Computed values

Mn2HgGeO6 in R3 / PET-OMat-S (machine-learned potential) / bulk elastic modulus 130 GPa
TiTaPt2AlCu3 in Pmm2 / EAM (force field) (remark: doubtful: it relaxed to a cell whose proportions differ from the given one's by over 8%) / bulk elastic modulus 152 GPa
Sc-Zn-In compound Sc3Zn2In in P4/mmm / BEEF-vdW / bulk elastic modulus 69 GPa
MgCdSe2 (magnesium cadmium selenide) in Amm2 / r2SCAN / bulk elastic modulus 27 GPa
W-Ni compound W5Ni in Cmmm / PBEsol / bulk elastic modulus 303 GPa
Cr5Ga2C3 (chromium gallium carbide) in R-3m / MACE-MPA-0 (machine-learned potential) / bulk elastic modulus 183 GPa
C9H3I2NO2S in C2/c / rVV10 / bulk elastic modulus 12 GPa
As2SeS2O2 in C2/c / MACE-MPA-0+D3(BJ) (machine-learned potential) / bulk elastic modulus 28 GPa
Nb-Mo-Ru compound Nb3Mo2Ru in Cmmm / PET-OMAD-S (machine-learned potential) / bulk elastic modulus 216 GPa
Co-Pt-Cu compound Co2Pt2Cu in Imm2 / PET-OMat-S (machine-learned potential) / bulk elastic modulus 195 GPa
Ge5SnS5Se in Pm / PET-OMat-S (machine-learned potential) / bulk elastic modulus 35 GPa
RePtS3Se in P3m1, on the lattice of TaPtS3Se / rVV10 / bulk elastic modulus 33 GPa